Calculated properties

We ran optB86b-vdW on V2MoIr in Fm-3m (remark: doubtful) and found that its average vF is 2.952 10⁵ m/s.

We ran BLYP on SrCa2Cd in P4mm (remark: doubtful) and found that its average vF is 3.487 10⁵ m/s.

When TaPd2 in #71 (+1.2% biaxial strain parallel to (001)) is calculated with optPBE-vdW, the average vF is 4.950 10⁵ m/s, the strain-induced change in total energy is 4.797 meV/atom and the average in-plane stress (σxx + σyy)/2 (tensile > 0) is 4.027 GPa.

When L12 TiPd3 (+1.5% biaxial strain parallel to (111)) is calculated with hybrid DFT (HSE06), the average vF is 3.091 10⁵ m/s, the strain-induced change in total energy is 7.742 meV/atom and the average in-plane stress (σxx + σyy)/2 (tensile > 0) is 5.381 GPa.

We ran SOGGA on ZnAgCu in #107 (remark: doubtful) and found that its average vF is 12.08 10⁵ m/s.

We ran DFT (r2SCAN) on WAl2Cu in P4/mmm (on the lattice of WPt2Cu) (remark: doubtful) and found that its average vF is 5.660 10⁵ m/s.

When LaTiNi2 in #38 (same cell size and shape as LaScNi2) is calculated with optB86b-vdW, the average vF is 2.311 10⁵ m/s.

We ran LAK on Pd2InSn in #123 (same cell size and shape as Pd2InAl) (remark: doubtful) and found that its average vF is 8.204 10⁵ m/s.

We ran TM on GeCu in #194 (remark: doubtful) and found that its average vF is 10.07 10⁵ m/s.

When NiAs-type ScTe (-2% biaxial strain parallel to (11-20)) is calculated with hybrid DFT (HSE06) (remark: doubtful), the average vF is 4.591 10⁵ m/s.

When InAgAs2 in #10 is calculated with DFT (r2SCAN) (remark: doubtful), the average vF is 6.985 10⁵ m/s.

We ran WC on ScInAuAl in Pmmm (remark: doubtful) and found that its average vF is 6.663 10⁵ m/s.

When NiAg2In in I4/mmm (on the lattice of AuAg2In) is calculated with DFT (r2SCAN) (remark: doubtful), the average vF is 7.714 10⁵ m/s.

When FePdPt2 in #123 (-1.5% strain applied along the [110] axis) is calculated with LAK (remark: doubtful), the average vF is 4.317 10⁵ m/s and the spin polarisation in the vicinity of the Fermi level is -53.24 %.

We ran MS1 on CdAg in #141 (remark: doubtful) and found that its average vF is 13.15 10⁵ m/s.

We ran DFT (PBEsol) on Ir3In in #221 (same cell size and shape as Pt3In) (remark: doubtful) and found that its average vF is 3.107 10⁵ m/s.